Computed values

Calculations on NaInTe (Cmcm) with r2SCAN+rVV10 yield an average net Bader charge per Na atom of 0.85 e, an average net Bader charge per In atom of 0.26 e and an average net Bader charge per Te atom of -1.11 e.
Calculations on C6H4CdN6O8Pb2 (C2/c) with r2SCAN+rVV10 yield an average net Bader charge per Pb atom of 1.47 e, an average net Bader charge per Cd atom of 1.34 e, an average net Bader charge per C atom of 1.93 e, an average net Bader charge per O atom of -1.27 e, an average net Bader charge per N atom of -1.33 e and an average net Bader charge per H atom of 0.58 e.
With r2SCAN+rVV10, we obtain for C15H18BrNO3 (P21) an average net Bader charge per C atom of 0.05 e, an average net Bader charge per H atom of 0.06 e, an average net Bader charge per O atom of -0.72 e, an average net Bader charge per N atom of 0.42 e and an average net Bader charge per Br atom of -0.10 e.
With r2SCAN+rVV10, we obtain for C7H14AgF3O3S4Si (P21) an average net Bader charge per F atom of -0.68 e.
Calculations on C14H10BrN3 (Cc) with r2SCAN+rVV10 yield an average net Bader charge per C atom of 0.14 e, an average net Bader charge per H atom of 0.11 e, an average net Bader charge per N atom of -0.96 e and an average net Bader charge per Br atom of -0.10 e.
With r2SCAN, we obtain for Fe5Ti6 (Immm) an average net Bader charge per Ti atom of 1.22 e and an average net Bader charge per Fe atom of -1.47 e.
Calculations on PdHgTl2F6 (Fm-3m) with r2SCAN yield an average net Bader charge per Tl atom of 0.90 e, an average net Bader charge per Hg atom of 1.30 e, an average net Bader charge per Pd atom of 1.31 e and an average net Bader charge per F atom of -0.74 e.
With r2SCAN, we obtain for Cu3RuSr2Ge4 (P-4m2) an average net Bader charge per Sr atom of 1.38 e, an average net Bader charge per Ru atom of -0.53 e, an average net Bader charge per Cu atom of -0.24 e and an average net Bader charge per Ge atom of -0.38 e.
Calculations on ZrCeN2Te (P21/m) with r2SCAN yield an average net Bader charge per Ce atom of 1.99 e, an average net Bader charge per Zr atom of 2.26 e, an average net Bader charge per N atom of -1.57 e and an average net Bader charge per Te atom of -1.12 e.
Calculations on InNbTi6 (Pm-3) with r2SCAN yield an average net Bader charge per Ti atom of 0.57 e, an average net Bader charge per Nb atom of -1.73 e and an average net Bader charge per In atom of -1.71 e.
With r2SCAN, we obtain for LaTiPt2Zn (I-4m2) an average net Bader charge per La atom of 1.60 e, an average net Bader charge per Ti atom of 1.44 e, an average net Bader charge per Pt atom of -1.59 e and an average net Bader charge per Zn atom of 0.14 e.
Calculations on AcYCs2S4 (P2/m) with r2SCAN+rVV10 yield an average net Bader charge per Cs atom of 0.79 e, an average net Bader charge per Y atom of 2.05 e, an average net Bader charge per Ac atom of 2.05 e and an average net Bader charge per S atom of -1.42 e.
Calculations on SnCu2Pt8 (C2/m) with r2SCAN yield an average net Bader charge per Pt atom of -0.27 e, an average net Bader charge per Cu atom of 0.44 e and an average net Bader charge per Sn atom of 1.26 e.
With r2SCAN, we obtain for Ag2AlS3 (Imm2) an average net Bader charge per Ag atom of 0.49 e, an average net Bader charge per Al atom of 2.34 e and an average net Bader charge per S atom of -1.11 e.
With r2SCAN, we obtain for KAuZrS3 (P21/m) an average net Bader charge per K atom of 0.84 e, an average net Bader charge per Au atom of 0.05 e, an average net Bader charge per Zr atom of 2.20 e and an average net Bader charge per S atom of -1.03 e.
With r2SCAN, we obtain for Al7AgCa2 (P4mm) an average net Bader charge per Ca atom of 1.38 e, an average net Bader charge per Ag atom of -2.08 e and an average net Bader charge per Al atom of -0.10 e.
With r2SCAN, we obtain for AlNbTi (Pnma) an average net Bader charge per Ti atom of 0.97 e, an average net Bader charge per Nb atom of -0.43 e and an average net Bader charge per Al atom of -0.53 e.
Calculations on AgPt4La2P3 (P-4m2) with r2SCAN yield an average net Bader charge per La atom of 1.69 e, an average net Bader charge per Pt atom of -0.67 e, an average net Bader charge per Ag atom of 0.02 e and an average net Bader charge per P atom of -0.24 e.
With r2SCAN, we obtain for eta2-AlCu an average net Bader charge per Cu atom of -1.47 e and an average net Bader charge per Al atom of 1.47 e.
Calculations on Sn4GaZn3Sr2 (P-4m2) with r2SCAN yield an average net Bader charge per Sr atom of 1.42 e, an average net Bader charge per Zn atom of -0.15 e, an average net Bader charge per Ga atom of -0.17 e and an average net Bader charge per Sn atom of -0.56 e.
Calculations on OsRuNa2O6 (P21/c) with r2SCAN yield an average net Bader charge per Na atom of 0.89 e, an average net Bader charge per Ru atom of 2.07 e, an average net Bader charge per Os atom of 2.48 e and an average net Bader charge per O atom of -1.05 e.
With r2SCAN, we obtain for IrPdZnIn (Pmmm) an average net Bader charge per Ir atom of -0.86 e, an average net Bader charge per Pd atom of -0.47 e, an average net Bader charge per Zn atom of 0.52 e and an average net Bader charge per In atom of 0.81 e.
Calculations on CoGaAsO (P4/nmm) with r2SCAN yield an average net Bader charge per Co atom of 0.11 e, an average net Bader charge per Ga atom of 1.40 e, an average net Bader charge per As atom of -0.20 e and an average net Bader charge per O atom of -1.30 e.
With r2SCAN+rVV10, we obtain for Y2PbI2 (R-3m) an average net Bader charge per Pb atom of -2.03 e, an average net Bader charge per Y atom of 1.75 e and an average net Bader charge per I atom of -0.74 e.
Calculations on Al2Pd3Mg2 (R-3m) with r2SCAN yield an average net Bader charge per Mg atom of 1.58 e, an average net Bader charge per Pd atom of -2.07 e and an average net Bader charge per Al atom of 1.52 e.
Calculations on Hg2TeSe (R3m) with r2SCAN+rVV10 yield an average net Bader charge per Hg atom of 0.29 e, an average net Bader charge per Te atom of -0.15 e and an average net Bader charge per Se atom of -0.43 e.
Calculations on Pd2CoS4 (Imma) with r2SCAN yield an average net Bader charge per Co atom of 0.79 e, an average net Bader charge per Pd atom of 0.43 e and an average net Bader charge per S atom of -0.41 e.
With r2SCAN, we obtain for Mn2YLaSi2C (Cm) an average net Bader charge per La atom of 1.49 e, an average net Bader charge per Y atom of 1.74 e, an average net Bader charge per Mn atom of 0.42 e, an average net Bader charge per Si atom of -1.17 e and an average net Bader charge per C atom of -1.73 e.
With r2SCAN+U, we obtain for Bi2NiHfO6 (P21/c) an average net Bader charge per Bi atom of 1.94 e, an average net Bader charge per Ni atom of 1.35 e, an average net Bader charge per Hf atom of 2.66 e and an average net Bader charge per O atom of -1.31 e.
Calculations on In2Ni4Sr3 (C2/m) with r2SCAN yield an average net Bader charge per Sr atom of 1.27 e, an average net Bader charge per Ni atom of -0.76 e and an average net Bader charge per In atom of -0.40 e.
With r2SCAN, we obtain for ZnAg2Sc3 (P4/mmm) an average net Bader charge per Sc atom of 1.51 e, an average net Bader charge per Ag atom of -1.54 e and an average net Bader charge per Zn atom of -1.45 e.
Calculations on Rb3ZnCl6 (Cmc21) with r2SCAN+rVV10 yield an average net Bader charge per Rb atom of 0.88 e, an average net Bader charge per Zn atom of 1.16 e and an average net Bader charge per Cl atom of -0.63 e.